Computed values

Within band alignment in G0W0 (on r2SCAN's bands), the orthorhombic ordered SnTe0.25S0.75(110) surface in Pmn2_1, orthorhombic is found to have an ionisation energy by G0W0 of 4.82 eV and an electron affinity by G0W0 at the most stable face of 3.98 eV.